r²SCAN+rVV10 run on hydroxylated (0001) surface of wurtzite-type ZnO, bearing 5.6 bridging OH groups per square nanometre, reaction O-ZnEt* + N2O → O-Zn(OEt)* + N2 (oxidant's insertion; following O-H* + ZnEt2 → O-ZnEt* + C2H6; the grafted Zn is bonded to one O and one OH of the surface), 1.08 nm² slab cell (remark: the polar slab has an unscreened field) finished: Zn-O bond length of the newly formed bond in the product = 1.82 Å, C-O bond length of the newly formed bond in the product = 1.40 Å
r²SCAN+rVV10 run on hydroxylated bixbyite In2O3(111), with 3.4 bridging OH per nm², reaction O-ZnEt* + H2O → O-Zn(OH)* + C2H6 (co-reactant's ligand exchange; following O-H* + ZnEt2 → O-ZnEt* + C2H6; the grafted Zn is bonded to one O and one OH of the surface), 1.78 nm² cell finished: Zn-O bond length of the newly formed bond in the product = 1.89 Å
r²SCAN+rVV10 run on OH-terminated α-Al2O3(0001) with a bridging-OH coverage of 15.3 per nm², reaction O-H* + ZnEt2 → O-ZnEt* + C2H6 (first ligand exchange), 1.37 nm² slab cell finished: Zn-O bond length of the newly formed bond in the product = 1.85 Å